Simulation summary

RPBE//rev-vdW-DF2 run on the reaction Si2H6* → SiH3SiH2* + H* on Rh(111) precovered with 4.0 Cl per nm², 1.01 nm² cell (remark: it may split as it lands; the saddle is mainly another motion than the bond's breaking; the reactant is unbound in this method, so this means little) finished: activation energy from the adsorbed reactant = 0.09 eV